{"formula": "ferroelectric Pca2_1 Hf0.5Zr0.5O2(001) film sandwiched between Ti-terminated TiN(111) electrodes under short-circuit conditions", "case": "8 cation planes thick, ordered alloy, rock-salt TiN strained to fit the film, abrupt single-domain model, polarization counted from cubic fluorite, with V in place of all the outermost cations and 1/2 O added for each outermost cation at its top interface, polarized away from the top interface", "xc": "r2SCAN+rVV10", "remark": "not checked against measurements", "average out-of-plane polar displacement of cations relative to anions in the bulk [Å]": 0.29}
{"formula": "ZnInGaO4", "sg": "R3m", "case": "Co substituting for Ga, ordered model, neutral, 2 unpaired electrons, 1e20 defects/cm³", "xc": "PBEsol (partly with r2SCAN force constants) + T-matrix and Boltzmann transport", "remark": "the same calculation in r2SCAN missed its lab check; leaves out scattering by the defect's spin or reorientation; the real, disordered material conducts heat much less well", "κph(300 K) along c [W/m·K]": 16.6}
{"formula": "vacant O site near the interface of SiO2 on both polar faces of Al0.25Ga0.75N", "case": "3.0 Å into the amorphous SiO2 from interface 1, the metal face, (0001), of Al0.25Ga0.75N against SiO2, total charge 0, reaction: Si-Si + a free H atom → Si• + H-Si, or a bridge of H", "xc": "HSE06 + transition-state theory with a kT/h prefactor", "remark": "one path at one site in one model; not checked against measurements", "log10 of the forward rate constant (s⁻¹) from the ZPE-corrected barrier at 125 °C": 10.0, "log10 of the forward rate constant (s⁻¹) from the ZPE-corrected barrier at 400 °C": 11.4, "log10(k_reverse [s⁻¹]) at 125 °C, incl. ZPE": 5.0, "log10(k_reverse [s⁻¹]) at 400 °C, incl. ZPE": 8.5}
{"formula": "clean Ge(001)-2×1 with −1.5% in-plane biaxial strain", "case": "reaction SiH3CH3(g) → SiH2CH3* + H* (dissociative adsorption) at the two atoms of one dimer (bare Ge and bare Ge), 2.48 nm² cell", "xc": "r2SCAN+rVV10", "remark": "this method missed its lab check on barriers", "activation energy from the adsorbed state [eV]": 0.64, "transition-state energy relative to the separated reactants [eV]": 0.13, "activation energy for the back reaction [eV]": 1.72, "Ea,overall (largest energy increase from any state to a later one) [eV]": 0.64}